Computed values

a substrate-free HfO2 film 7 cation layers thick, cut parallel to the (112) plane of the tetragonal P42/nmc crystal (Miller indices referred to a 3.6 × 3.6 × 5.2 Å cell, clean surface) was studied in r²SCAN+rVV10 (remark: not checked against measurements; the film left that phase as it relaxed, and what it became depends on the search), where its effective coordination number in cation layer 7 (counted from the face with the higher vacuum level) equals 5.2. oxygen vacancy in low-density amorphous InGaZnO4 (5.24 g/cm³) (O-In1Zn3 sites, averaged) was studied in r2SCAN meta-GGA (remark: a learned potential made the glass; not checked against measurements), where its energy relative to the average O site (charge +2) equals -0.11 eV.